β-Si3N4 (space group P63/m), interstitial O, charge -1, spin 1/2, about Cs symmetry, nucleus: N with 3 Si at 1.74 to 1.75 Å, 2.5 Å from the atom with the most spin by PBEsol on HSE06 geometries (remark: this charge is never the stable one) => ¹⁴N isotropic hyperfine coupling constant 5.00 MHz, ¹⁴N dipolar HFCC A$_{dip}$ (A∥ = A$_{iso}$ + 2A_dip) 4.37 MHz, ¹⁴N nuclear quadrupole coupling constant -2.05 MHz, Voronoi atomic spin population ρ 0.078 electrons
w-AlN, missing nitrogen atom, charge 0, spin 1/2, about Cs symmetry, nucleus: N with 4 Al at 1.88 to 1.89 Å, 3.74 Å from the atom with the most spin, mean of 2 alike by HSE06 => ¹⁴N isotropic hyperfine coupling constant 13.2 MHz, ¹⁴N dipolar HFCC A$_{dip}$ (A∥ = A$_{iso}$ + 2A_dip) 1.54 MHz, ¹⁴N nuclear quadrupole coupling constant -0.16 MHz, quadrupole asymmetry parameter 0.87, Voronoi atomic spin population ρ 0.033 electrons, atomic s spin population ρ$_s$ (PAW sphere) 0.004 electrons
Si$_2$N$_2$O (space group #36), aluminum dopant on a silicon site, charge +1, spin 1, about C1 symmetry, nucleus: N with 2 Si at 1.76 to 1.77 Å and 1 Al at 1.90 Å, with the most spin, mean of 2 alike by PBEsol on HSE06 geometries => ¹⁴N isotropic hyperfine coupling constant 5.31 MHz, ¹⁴N dipolar HFCC A$_{dip}$ (A∥ = A$_{iso}$ + 2A_dip) 10.9 MHz, ¹⁴N nuclear quadrupole coupling constant 2.06 MHz, Voronoi atomic spin population ρ 0.478 electrons
BN (space group F-43m), vacancy of B, charge -2, spin 1/2, about C3v symmetry, nucleus: N with 3 B at 1.47 to 1.48 Å, 2.77 Å from the atom with the most spin, mean of 3 alike by r2SCAN on HSE06 geometries (remark: in a test radical the isotropic part was over 25% off the all-electron value) => ¹⁴N isotropic hyperfine coupling constant 6.54 MHz, ¹⁴N dipolar HFCC A$_{dip}$ (A∥ = A$_{iso}$ + 2A_dip) 3.40 MHz
hexagonal GaN, gallium-on-nitrogen antisite, charge 0, spin 1, about C3v symmetry, nucleus: N with 4 Ga at 1.93 to 1.97 Å, 3.25 Å from the atom with the most spin, mean of 6 alike by HSE06 => ¹⁴N isotropic hyperfine coupling constant 10.4 MHz, ¹⁴N dipolar HFCC A$_{dip}$ (A∥ = A$_{iso}$ + 2A_dip) 1.82 MHz, ¹⁴N nuclear quadrupole coupling constant 0.39 MHz, quadrupole asymmetry parameter 0.60, Voronoi atomic spin population ρ 0.074 electrons, atomic s spin population ρ$_s$ (PAW sphere) 0.008 electrons
α-Al$_2$O$_3$, nitrogen dopant on an oxygen site next to a nitrogen dopant on an oxygen site, charge +2, spin 1, about C1 symmetry, nucleus: N with 1 N at 1.28 Å and 3 Al at 2.01 to 2.12 Å, part of the defect, 1.28 Å from the atom with the most spin by PBEsol on HSE06 geometries => ¹⁴N isotropic hyperfine coupling constant 4.31 MHz, ¹⁴N dipolar HFCC A$_{dip}$ (A∥ = A$_{iso}$ + 2A_dip) -9.97 MHz, ¹⁴N nuclear quadrupole coupling constant -1.30 MHz, Voronoi atomic spin population ρ 0.742 electrons